## 4H-SiC (P63mc), Co on Si's site, 4H polytype, hexagonal (h) Si site, charge +1
r2SCAN meta-GGA results
distance of the cobalt atom from its nominal lattice position: 0.02 Å